First-principles data

[r2SCAN-D4//ωB97X-D3(BJ)] gas-phase dissociative ionization e⁻ + YCl3(OMe2) → YCl2(OMe2)⁺ + Cl + 2 e⁻ (remark: not checked against measurements): thermochemical threshold at 0 K = 11.03 eV
[HSE06 on r2SCAN geometries] amorphous 3:1:2 indium-gallium-zinc oxide, In atom (neighbours O at 2.10, 2.15, 2.17, 2.20, 2.21 and 2.21 Å; nearest metal Zn at 2.93 Å; 4.2 Å from the defect) at interstitial H (charge 0; as H on metal; nearest metals Zn at 1.7 Å, In at 2.6 Å, In at 2.7 Å, Zn at 3.0 Å and Ga at 3.0 Å) (remark: a learned potential made the glass; the structure isn't a minimum in HSE06; this form is never the stable one in HSE06): s-orbital spin population in the atom's PAW sphere = 0.001 electrons, p-orbital spin population in the atom's PAW sphere = 0.002 electrons, d contribution to the atomic spin moment inside the PAW sphere = 0.001 electrons
[rev-vdW-DF2] Al(C₂H₅)₃ on Al₃Ti(110) with Al termination and an I precoverage of 6.4 per nm², surface cell area 1.4 nm²: net Bader charge of the adsorbate = -0.05 e, ΔWF on adsorption = 0.21 eV, largest harmonic frequency of the adsorbed species = 2980 cm^-1
[rev-vdW-DF2] WSi₂ in I4/mmm, (211) slab, outer planes as cut: Si/W/Si/Si at depths of 0.0/0.5/1.0/1.4 Å, axes: 3.2 × 3.2 × 7.9 Å (remark: not checked against measurements): electron work function = 4.78 eV [measured: WSi2 (I4/mmm): work function = 4.7 eV (approximate mid-value of reported values)]
[harmonic transition-state theory on optB88-vdW//rev-vdW-DF2] AlHCl₂* → AlHCl* + Cl* on Al/Ni-terminated NiAl(110) (remark: the same calculation in rev-vdW-DF2 missed its lab check on barriers; no saddle was found on the path): log₁₀ of the forward rate constant k_f (s⁻¹) at 200 °C = 8.0, log₁₀ of the forward rate constant k_f (s⁻¹) at 300 °C = 9.0, log₁₀ of the forward rate constant k_f (s⁻¹) at 400 °C = 9.7, common logarithm of the rate constant of the back reaction in s⁻¹ per site, at 300 °C and unit coverages = 13.1, log10 of the reactive sticking coefficient at 300 °C = 0.0
[CCSD(T)//ωB97X-D3(BJ)] gas-phase reaction Al(CH3CH(CH3)O)(CH3)2 + Si(NH2)4 → Al(CH3)2(NH2) + Si(NH2)3(OCH(CH3)2), second reactant: a molecular model of an amino group; surface modeled: silicon nitride (remark: not checked against measurements; the pair has a much lower bound form, so the molecule may stay on the site instead): ΔH of reaction at 298 K = -4.4 kJ/mol
[HISS] near-interface oxygen vacancy in a-SiO₂/a-InGaZnO₄, 0.8 Å into the amorphous InGaZnO4 from interface 1, total charge +2, reaction: among the atoms of H in the O vacancy + H on a nearby anion, a step that breaks In-O, Zn-O, Zn-O, O-H and Si-H and forms Ga-O, In-O, Zn-O, O-H and Si-H (remark: one path at one site in one model; an end point may not be fully relaxed; may include a change elsewhere in the stack; the path dips below its start; the reactants have a lower arrangement; not checked against measurements): ΔE_rxn = -0.73 eV
[LAK] V_O in a Ti₃AlC(001)/m-HfO₂(001)/Ti₃AlC(001) stack, 2.0 Å from the terminating plane of the electrode at interface 1, local bonding 2 Hf + 1 Ti, density per area 7.5×10¹³ cm⁻² (remark: one site in one model; only its sign was checked against measurements): electron Schottky barrier shift (positive if the effective work function rises) = 0.18 eV
[r2SCAN-D4/SMD//B3LYP-D4] aqueous-phase silicon–nitrogen bond scission by HF in silicon oxynitride modeled as the Si(OSiH₃)₃-NHSiH₃ cluster, explicit solvation by 3 further H2O, 1 mol dm⁻³ etchant, by an associative mechanism (remark: this method missed its lab check): G(reactant complex) − G(separated reactants) at 25 °C = 28.3 kJ/mol, ΔG_TS1 referenced to the separate reactants (Si–F bond making and H transfer, T = 25 °C) = 51.5 kJ/mol, ΔG(INT1, adduct) at 25 °C relative to separated reactants = 44.0 kJ/mol, Gibbs free energy change from the isolated reactants to the second transition state (hydrogen transfer) at 25 °C = 42.1 kJ/mol, relative free energy at 25 °C of the adduct formed as the second intermediate, with the sum of the isolated reactants set to zero = -1.5 kJ/mol, ΔG(TS3, Si–N cleavage) vs. separated reactants at 25 °C = 17.8 kJ/mol
[HSE06 + transition-state theory with r2SCAN prefactors] amorphous indium zinc oxide (In:Zn = 1:2 in atomic ratio) with interstitial hydrogen (remark: a learned potential made the glass; the activation energy is too high, to judge by measurements): standard deviation across samples of the Arrhenius activation energy of defect diffusion, charge state +1, 100 to 400 °C = 0.13 eV
[r2SCAN+rVV10] bilayer of α-In2Se3-type In2S3 (fourfold side up) on α-In2Se3-type In2S3 (fourfold side down) with its upper layer shifted 1/6 of the cell's long diagonal from AbBcA AcBbA stacking, sites lettered from the bottom, anions in capitals, AbBcA BaCcB is at 1/3 (remark: not checked against measurements; a layer's own planes slip at some shifts, so it may keep its form only by symmetry): energy referenced to the AbBcA BaCcB stacking order = 55.16 meV per unit cell, vertical separation between the closest atomic planes of neighboring layers = 3.305 angstrom, electrostatic potential jump from the vacuum below to the vacuum above = -12.1 mV
[r2SCAN+rVV10//rev-vdW-DF2] PH* on Mo(110) (remark: the same calculation in rev-vdW-DF2 missed its lab check): reaction energy of formation from gaseous PH₃ and gaseous H₂ = -2.60 eV
[optB88-vdW//rev-vdW-DF2] elementary step CH₃CCHC* + * → CH₂CCHC* + H* on Ru(101̄1) (remark: the same calculation in rev-vdW-DF2 missed its lab check): activation energy from the adsorbed reactant = 0.49 eV
[rev-vdW-DF2//r2SCAN+rVV10] a-Al₂O₃ with a surface fluorine concentration of 7.2 at./nm², etch step HBr(g) → Br (on 1 Al) + H (on 1 O) (HBr splitting its H-Br bond, starting over Al and O), 1.11 nm² surface cell (remark: not checked against measurements; one patch of a glass that a learned potential made; the surface is metastable, as it has a lower form): E_ads = E(surface + reactant) − E(surface) − E(reactant) = -0.61 eV
[r2SCAN+rVV10//rev-vdW-DF2] reaction chain-C6* → CCCCC* + C* on Si-terminated tetragonal MoSi2(112), chain-C6: a chain of bare carbon atoms (remark: not checked against measurements; the surface itself rearranges): ΔE_rxn (species adsorbed separately) = 0.89 eV
[r2SCAN+rVV10] F-terminated Si(100)-(2×1), one F per dimer atom, etch step (*Si)2GeF2 + HF(g) → (*Si)GeF3 + *SiH (HF breaking the Ge-Si back bond; once the site has reacted with 1 F2; Ge in place of the reacting Si atom), 1.18 nm² surface cell (remark: not checked against measurements): E_ads of the reactant prior to reaction (more negative = stronger binding) = -0.39 eV, energy of the product relative to the separated reactants = -0.31 eV
[r2SCAN with semicore states] amorphous InGaZnO4 of low density (5.53 g/cm³), Ga atom (bonded to 4 O at 1.78 to 1.92 Å), defect-free, quenched sample 4 (remark: such values missed their lab check; a learned potential made the glass): ⁷¹Ga quadrupole coupling constant (C_Q) = -28.9 MHz
[ωB97M-V/C-PCM//B3LYP-D4] aqueous oxidation of the Si-Si bond of SiH3-SiH3 (a cluster model of silicon) by H2O2 with F⁻, nonconcerted oxidation, 3 additional explicit H₂O, 1 M preformed etchant complex (remark: this method missed its lab check): Gibbs free energy barrier at 25 °C (largest rise from the reactants or any preceding minimum) = 96.8 kJ/mol, log10 of the per-bond transition state theory rate in s⁻¹ at 25 °C with 1 M preformed etchant complex = -4.2
[RPBE at r2SCAN's lattice] zinc blende InP in F4̄3m, P monovacancy paired with N incorporated on the P sublattice, charge +3, Cs symmetry, local vibrational mode: the 3rd highest of 3: harmonic vibrational frequency (64-site supercell, single k-point) = 382 cm^-1
[PBE0-D3(BJ)//ωB97X-D3(BJ)] cleavage of the HOCO–OH bond in gas-phase CO(OH)₂, parent molecule: carbonic acid (remark: not checked against measurements): BDE at 0 K = 4.74 eV
[ωB97M-V/SMD//B3LYP-D4] Ta–N hydrolysis step in wet etching of surface-oxidized tantalum nitride by aqueous acid (H₃O⁺ on the TaO(OH)₂-NHTaO(OH)₂ cluster), 3 additional explicit water molecules, 1 M etchant, hydrolysis (remark: this method missed its lab check; includes the metal's uptake of water; the metal may hold too few waters; forms with a further bridge, which can be much lower, were left out): G(reactant complex) − G(separated reactants) at 25 °C = -102.2 kJ/mol, Gibbs energy of activation Δ‡G from separated reactants (tantalum–nitrogen bond cleavage, T = 25 °C) = -60.2 kJ/mol, ΔG_PC relative to isolated reactants (T = 25 °C) = -116.1 kJ/mol
[ωB97M-V//ωB97X-D3(BJ)] gas-phase dissociative ionization e⁻ + ZnCpCl → ZnCp⁺ + Cl + 2 e⁻ (remark: not checked against measurements): thermochemical threshold at 0 K = 11.86 eV
[DFT (PBEsol)] perovskite-phase SrTiO₃ with Hf occupying 1 of the Ti sites in 4 formula units, pseudomorphic (110) film on SrRuO₃, P1 phase, pseudocubic frame with a ≤ b (remark: not checked against measurements; for one orientation of the dopants; omits the quantum motion that keeps real SrTiO3 non-polar; includes local shifts around the defects): average polar displacement of Ti along a = 0.057 angstrom, average polar displacement of Ti along b = 0.053 angstrom, average Ti polar off-centering along c = 0.056 angstrom
[HSE06 on r2SCAN+rVV10 geometries] gadolinium–germanium co-doped tetragonal ZrO₂ (P42/nmc), on 6.25% and 3.12% of cation sites respectively, with 1.56% of O sites vacant as compensation, cell and ions relaxed to zero stress, single Zr₂₉Gd₂GeO₆₃ SQS cell (remark: not checked against measurements; 4f levels left out): calculated energy band gap (counting any defect levels) = 5.69 eV
[r2SCAN-D4/SMD//B3LYP-D4 with 12 explicit outer waters] [Fe(C₂H₃N₃)(H₂O)₅]²⁺(aq) ⇌ [Fe(C₂H₂N₃)(H₂O)₅]⁺(aq) + H⁺(aq), ligand, in any protonation state: 1,2,4-triazole (remark: the same calculation in ωB97M-V/SMD missed its lab check; the method's mean absolute error on like measurements is 2.6 log units): dissociation constant (pKa, 25 °C) = 6.8
[PBE0-D3(BJ)//ωB97X-D3(BJ)] gas-phase dissociative ionization e⁻ + IrMe2 → IrMe + CH3⁺ + 2 e⁻ (remark: not checked against measurements): thermochemical threshold at 0 K = 12.68 eV
[HSE06 ΔSCF on r2SCAN+rVV10 geometries] pristine AlN (101̄0) facet, C atom (in C2H3O2; bonded to 3 H and C) of reacted acetic acid (split into C2H3O2 (on Al) and H (on N)), θ = 1.08 nm⁻² (remark: not checked against measurements; other products may be lower): C 1s XPS chemical shift referenced to the C atom bonded to C and 3 H in the free AcOH molecule = -0.67 eV
[r2SCAN+rVV10] substitutional CH₃ on the N site in a freestanding h-BN monolayer (remark: the carrier is lower when delocalised; the same atoms are lower as another defect; one charge is never the lowest in HSE06 (negative U); such values missed their lab check): (1+/0) level relative to the valence band maximum = -1.10 eV, CTL (+1/0) w.r.t. vacuum = -7.15 eV
[RPBE] Ta at the coincidence heterointerface of Cu(111) on Si-terminated 3C-SiC(111), one solute per 0.72 nm² of interface, lattice-matched at 13:9 surface cells with a 13.9° twist, mismatch strain of -1.4% and -1.4% taken up by SiC (remark: the same calculation in r2SCAN missed its lab check; an idealized interface, with no sites tried inside the SiC; the conductor would break within itself first; includes a transfer of charge that parted faces wouldn't have): free-surface minus interface segregation energy per solute atom (Rice-Wang, negative = embrittling), with the solute on the SiC fracture surface = 1.29 eV
[ωB97X-D3(BJ)] gas-phase oxygen transfer Ir(acac) + N2O → IrO(acac) + N2, acac: acetylacetonate: reaction entropy ΔS_r (298 K, 1 bar) = 12.4 J/(mol K), ZPE contribution to the enthalpy of reaction = -8.7 kJ/mol
[ωB97M-V/SMD//B3LYP-D4 with no outer waters and a literature proton hydration energy] redox pair [Ru(C₆H₄O₂)(H₂O)₄]⁺/[Ru(C₆H₄O₂)(H₂O)₄]⁰ (aqueous, n = 1), ligand, in any protonation state: catecholate (remark: this method missed its lab check; the method's mean absolute error on like measurements is 0.49 V): standard reduction potential vs. SHE = -0.05 V
[RPBE on rescaled r2SCAN geometries] RuAl in Pm-3m, free-standing 1.12 nm thick (111) film, 13 atomic layers, both faces Al-terminated, 300 K, current along [1-21] (remark: not checked against measurements): width-normalized ballistic conductance at ΔE_F = -0.2 eV = 12.3 G₀/nm, width-normalized ballistic conductance at ΔE_F = -0.1 eV = 11.1 G₀/nm, width-normalized ballistic conductance at ΔE_F = +0.1 eV = 8.75 G₀/nm, width-normalized ballistic conductance at ΔE_F = +0.2 eV = 7.42 G₀/nm